DFT results

At the r2SCAN+rVV10 level, an O vacancy near the interface of amorphous SiO<sub>2</sub> on monolayer MoS<sub>2</sub> (4.5 Å into the amorphous SiO2 from interface 1, total charge 0, reaction: Si-Si + a free H atom → Si• + H-Si, or a bridge of H) (remark: one path at one site in one model; may include a change elsewhere in the stack; the start was held apart, and is no minimum; not checked against measurements) shows a relative energy of the initial state, neutral site plus free H atom as reference of -0.10 eV. According to r2SCAN+rVV10, an O vacancy near the interface of amorphous HfO2 on amorphous SiO2 (model 2) (5.3 Å into the amorphous SiO2 from interface 1, total charge 0, reaction: Si-Si + a free H atom → Si• + H-Si, or a bridge of H) (remark: one path at one site in one model; not checked against measurements) has a relative energy of the initial state, neutral site plus free H atom as reference of -0.14 eV, a transition-state energy with respect to the separated neutral site and free H atom of -0.05 eV and a final-state energy relative to the neutral site and a free H atom of -1.88 eV.